Calculated properties

[LDA on r2SCAN+rVV10 geometries] Zr substituting for Hf at the 180° domain wall on (010) in ferroelectric orthorhombic (Pca2_1) Hf0.5Zr0.5O2, tetragonal pattern kept, polar layers in register, cations ordered in planes alternating along c, -1% biaxial strain across the polar axis, charge 0, defect at (0, 0, 0) of the non-polar parent cell, one defect per 53 Å² of wall, wall moving with O staying in its cation tetrahedron (remark: not checked against measurements): highest overall climb for the wall to pass the defect (easier direction) = 0.055 eV, highest overall climb for the wall to pass the defect (harder direction) = 0.063 eV
[r2SCAN on r2SCAN+rVV10 geometries] yttrium substituted for titanium at the head-to-tail 90° (101) domain boundary in tetragonal PbTiO3, -1 charge state, defect on the (0.5, 0.5, 0.5) site of the nonpolar parent phase's unit cell, one defect for every 89 Å² of wall (remark: not checked against measurements; the periodic cell distorts the wall's potential step; uncorrected for its images' field, which can attract the wall; a lower bound): highest overall climb for the wall to pass the defect (easier direction) = 0.180 eV, highest overall climb for the wall to pass the defect (harder direction) = 0.181 eV